harmonic transition-state theory on RPBE//rev-vdW-DF2 run on the reaction Mo(CH2CHCH2)Cp(CO)2* → Mo(CH2CHCH)Cp(CO)2* + H* on Mo(110) precovered with 2.9 CH2CHCH2 per nm², 1.75 nm² cell (remark: the layer rearranges into a higher form than its reference, and a lower one may exist; an adsorbed state may be short-lived; the search may have missed a lower arrangement of the layer; only an estimate, as no saddle converged; may be too fast, as any rise to the separated fragments isn't counted; the reactant is unbound in this method, so this means little) finished: log10 kf(200 °C) in s⁻¹ = 10.8, log10 kf(300 °C) in s⁻¹ = 11.2, log10 kf(400 °C) in s⁻¹ = 11.5
harmonic transition-state theory on rev-vdW-DF2 run on MeC(NMe)2* + NH3* → MeC(NMe)(NHMe)* + NH2* on Ru(10-15), HMe-amd: N,N'-dimethylacetamidine, Me-amd: N,N'-dimethylacetamidinate (remark: this method missed its lab check on barriers) finished: log10 of the forward rate constant in site⁻¹ s⁻¹ at 200 °C and unit coverages = 3.8, log10 of the forward rate constant in site⁻¹ s⁻¹ at 300 °C and unit coverages = 5.1, log10 of the forward rate constant in site⁻¹ s⁻¹ at 400 °C and unit coverages = 6.0, log10 of the reverse rate constant in s⁻¹ at 300 °C, per site at unit coverages = 5.8